Calculated properties

Calculations on neutral antisite Mg on the P sublattice in tetragonal SrMgPd5P2 (space group P4/mmm) (36-atom cell, from the pure elements) with DFT-r2SCAN yield a formation energy of 1.51 eV.
With DFT-r2SCAN, we obtain for a tetragonal Mg3PtAu2(110) slab (space group P4/mmm) (11.2 Å film) a work function of 4.11 eV.
Calculations on tetragonal BeZnGe2As4 (space group I-4) with DFT-PBEsol yield an electron effective mass of 0.20 m_e.
With mBEEF, we obtain for W substituting for Ag in delafossite AgInO2 (space group R-3m) (1 in 7) (remark: doubtful: the moment doesn't fit the electron count, so bands are partly filled on this k-mesh) a net spin moment of the cell of 1.519 μB and a largest spin moment on one atom of 0.996 μB.
With r2SCAN+SOC, we obtain for Zn at the Ru position in B2 TiRu (1 in 16) a density of states within about 0.4 eV of the Fermi level of 0.303 states/eV per atom.
With LAK, we obtain for Ag at the Ca position in cubic RbCaH3 (space group Pm-3m) (1 in 8) a calculated widest gap near the Fermi level of 1.821 eV and a calculated gap between filled and empty levels of 0.000 eV.
Calculations on a rhombohedral HgZnO2(10-10) slab (space group R-3m) (5.5 Å film) with DFT (LDA) yield a work function of 4.94 eV.
Calculations on a 2D sheet of monoclinic CoCl3 (space group C2/m) (1 layer) with DFT (LDA) yield a hole mass (harmonic mean over directions) of 2.935 m_e.
Calculations on CaRuO3 (space group P6322) with N12 yield an elastic constant C33 of 381.8 GPa, an elastic constant C44 of 54.69 GPa, a Poisson's ratio (Hill average) of 0.294, a longitudinal speed of sound in a polycrystal of 6.317 km/s, a transverse speed of sound in a polycrystal of 3.413 km/s and an elastic Debye temperature of 481.1 K. As measured, CaRuO3 (Pnma) has a Debye temperature of 370 K (calorimetric, from low-temperature T^3 term, 3 to 10 K).
With DFT (LDA), we obtain for full-Heusler TiRu2Ge (remark: doubtful) a density of states within about 0.2 eV of the Fermi level of 0.051 states/eV per atom.
With DFT-r2SCAN, we obtain for a slab model of the (100) surface of MgAg2Cu (about 10 Å thick ({110} on the underlying tetragonal axes), with Cd for the outermost Ag) a density of states within about 0.2 eV of the Fermi level of 0.323 states/eV per atom.
With DFT-r2SCAN, we obtain for triclinic ZrTiTe3 (space group P-1) a density of states within about 0.4 eV of the Fermi level of 0.631 states/eV per atom.
Calculations on a neutral vacant Fe site in trigonal Ba3Fe2InO9 (space group P-3m1) (30-atom cell) with AM05 yield a density of states within about 0.4 eV of the Fermi level of 0.552 states/eV per atom and a largest spin moment on one atom of 2.414 μB.
Calculations on an orthorhombic LuNiAl2(110) slab (space group Cmcm) (11.1 Å film) with v2-sregTM yield a density of states within about 0.2 eV of the Fermi level of 0.588 states/eV per atom.
Calculations on a neutral vacant O site (6-fold site) in cubic Sr6NbO8 (space group Fm-3m) (30-atom cell) with DFT-r2SCAN yield a mean outward shift of the defect site's first shell of neighbours of 0.040 Å and a largest shift of a host atom of 0.046 Å.
With DFT-HSE06, we obtain for an orthorhombic Ti2WCo3Ge3(010) slab (space group Amm2) (5.2 Å film) a density of states within about 0.2 eV of the Fermi level of 0.209 states/eV per atom, a spin polarisation near the Fermi level of 89.01 % and a largest spin moment on one atom of 1.856 μB.